1. bare (110) face of RuAl, surface Ru atom (bonded to 6 Al and 4 Ru, and to Cl of the adsorbate; 0.1 Å above the adsorbate-free surface's top heavy atom; one of 3 alike) beside reacted GaCl3 (split into ClGa (on Ru) and 2 × Cl (on Al and Ru)), adsorbate coverage of 1.00 per nm²: RPBE ΔSCF on r2SCAN+rVV10 geometries (remark: its lab check passed, but had no case like this; its calibration, in a metal, may not carry over; other products may be lower) Ru 3d5/2 core-level binding energy relative to E_F (calibrated against one experimental peak) 278.68 eV
2. Ru(0001) surface with a 1/4 ML p(2×2) oxygen adlayer in hcp hollow sites, surface Ru atom (bonded to 9 Ru, and to Sn of the adsorbate; 1.2 Å below the adsorbate-free surface's top heavy atom) beside intact adsorbed Sn(NMe2)4, adsorbate coverage of 0.99 per nm²: r2SCAN ΔSCF on r2SCAN+rVV10 geometries (remark: its lab check passed, but had no case like this; at best metastable, as a reacted form is lower; a bond of the surface opens) Ru 3d5/2 core-level binding energy relative to E_F (calibrated against one experimental peak) 279.71 eV, ΔE_B(Ru 3d5/2) relative to the substrate line -0.29 eV, initial-state Ru 3d5/2 chemical shift referenced to the substrate signal -0.28 eV, Ru 3d5/2 core-level shift from the substrate line (final-state part only) -0.01 eV